When Hf2WTiO8 [Imm2, no. 44] is calculated with r2SCAN meta-GGA, the cell length a is 6.674 Å, the lattice parameter b is 6.751 Å, the lattice constant c is 6.260 Å, the mass density is 8.439 g/cc, the average nearest-neighbour interatomic distance is 2.010 Å and the shortest interatomic distance is 1.989 Å.

When the Sr3In4Ge2(010) surface [C2/m, no. 12] (film thickness 4.6 Å) is calculated with DFT (PBEsol), the calculated energy band gap is 0.0 eV.

When a P-for-S substitution (P_S) (site 3 of 6) in TiSn3S6Te2 [P3m1, no. 156] (1 out of 24) is calculated with rVV10, the substitutional energy is 1.5 eV.

We ran PET-OMat-S (machine-learned potential) on the Pt4Pd3Sb(100) surface [I4/mmm, no. 139] (film thickness 6.0 Å) and found that its specific surface energy is 1.4 J/m2.